Simulation summary

Within r²SCAN+rVV10, Hg2CdZnPo4 (I-42m, no. 121) is found to have a ΔHf of -0.15 eV atom⁻¹.